Computed values

Hf₂SiGeO₈ in I4̄m2 by MACE-MPA-0 (machine-learned potential) -> formation energy referenced to the I41/amd phases of HfSiO₄ and HfGeO₄ 3.476 meV atom⁻¹